Calculations on MnCoPd2Ni8 (P-1) (+2.4% biaxial strain in the (001) plane) with r2SCAN yield an a-axis lattice constant of 5.281 angstrom, a cell parameter along the b axis of 5.734 angstrom, a lattice parameter c of 5.697 angstrom, a volumetric mass density of 9.159 g/cm^3, a mean nearest-neighbor separation of 2.469 angstrom and a shortest Pd–neighbor distance in the first coordination shell of 2.506 angstrom.